| Crystal | Symmetry | Method | Lattice constant a [Å] | b [Å] | Length of lattice vector c [Å] | Density [g cm⁻³] | Nearest-neighbor distance averaged over all atoms [Å] | Angle β between the conventional lattice vectors a and c [degrees] |
|---|---|---|---|---|---|---|---|---|
| W3Mo2S5Se5 | Cm | r²SCAN+D3(BJ) | 12.89 | 3.235 | 14.56 | 7.465 | 2.439 | 108.0 |